DFT results

(111)-oriented RbCdInBi2 surface in P21/m, no. 11
functional: r²SCAN+rVV10
surface energy γ: 0.40 J/m²

Zr5GaBi2 in I4/mcm, no. 140
functional: r²SCAN+rVV10
net magnetic moment μ: 0.00 μB per atom

ZrNbMoS5 in P1, no. 1
functional: r²SCAN+rVV10
ΔEf: -1.39 eV/atom

Mg2Ga2O3 in P63/mmc, no. 194
functional: DFT (r2SCAN)
net magnetic moment μ: 0.00 μB per atom

ZnIn2GeN4 in Pna21, no. 33
functional: DFT (r2SCAN)
net magnetic moment μ: 0.00 μB per atom

Pt(NO2)2(NO3)6 in P-3, no. 147, no spin
functional: r²SCAN+rVV10
calculated minimum direct band gap: 2.23 eV

KNbTe2 in R-3m, no. 166
functional: PBEsol+DMFT at 600 K with a fixed double counting, paramagnetic
DMFT gap in the paramagnetic phase: 0.0 eV
m*/m_band (DMFT): 1.93
DMFT-calculated electronic heat capacity coefficient per f.u.: 9.9 mJ/(mol K²)
largest unscreened (instantaneous) local moment along one axis within DMFT: 2.10 μB
maximum persistent local magnetic moment along one axis in the paramagnetic state (DMFT): 1.10 μB

Pb3InSe3Br in Pm-3m
functional: r²SCAN+rVV10
net magnetic moment μ: 0.00 μB per atom

Fe4Ge3 in P-3m1
functional: DFT (r2SCAN)
formation energy with respect to competing phases: 46 meV atom⁻¹
E_coh: 4.34 eV/atom
density of states at the Fermi energy: 0.48 per eV per atom

Y6CrTe2 in P-62m, no. 189
functional: DFT (r2SCAN)
bulk elastic modulus: 54 GPa

PmP2O6Br in P43212, no. 96
functional: r²SCAN+rVV10
remark: 4f moments left out
net magnetic moment μ: 0.00 μB per atom

Fe2Al9 in P21/c, no. 14
functional: PBEsol+DMFT at 600 K with a fixed double counting, paramagnetic
DMFT gap in the paramagnetic phase: 0.0 eV
m*/m_band (DMFT): 1.17
DMFT-calculated electronic heat capacity coefficient per f.u.: 17.1 mJ/(mol K²)
largest unscreened (instantaneous) local moment along one axis within DMFT: 1.61 μB
maximum persistent local magnetic moment along one axis in the paramagnetic state (DMFT): 0.19 μB

NiHfTe4 in P31m, no. 157
functional: r²SCAN+rVV10
net magnetic moment μ: 0.00 μB per atom

Rh2WO6 in P42/mnm
functional: r²SCANh
V/N: 10.7 Å^3/atom

(011)-oriented Rb7Cu6O13 surface in Cmcm, no. 63
functional: r²SCAN+U
surface energy γ: 0.24 J/m²

BiGaO3 in R3c, no. 161
functional: DFT (r2SCAN)
bulk elastic modulus: 117 GPa